DFT results

- bare C54-phase TiSi<sub>2</sub>(001), surface Si atom (bonded to 4 Ti, and to Ta of the adsorbate; 0.1 Å above the adsorbate-free surface's top heavy atom) beside reacted Ta(NMe2)5 (split into C8H24N4Ta (on Si and Ti) and C2H6N (on Ti)), surface coverage 0.64 nm⁻²: RPBE ΔSCF on r2SCAN+rVV10 geometries (remark: its lab check passed, but had no case like this; the thin slab distorts; the surface is metastable, as it has a lower form; other products may be lower) Si 2p3/2 BE (vs. E<sub>F</sub>, one-point calibration to experiment) 99.15 eV, Si 2p3/2 BE shift from the substrate signal 0.07 eV
- one Sn atom on defect-free freestanding single-layer 1H-MoSe<sub>2</sub>, TS for passing through the sheet: r2SCAN+rVV10 structural deformation energy of the sheet 7.05 eV